Compound; Case; Method; Smallest bond length between C of the adsorbate and Ru of the surface [angstrom]; Maximum C-C bond length within the adsorbate [angstrom]; d_max(Ru-C) within the adsorbate [angstrom]
Ru(PhEt)(chd) adsorbed on Ru(0001) precovered with 3.8 NH per nm²; 1.59 nm² cell, PhEt: ethylbenzene, chd: 1,3-cyclohexadiene; rev-vdW-DF2; 2.21; 1.54; 2.34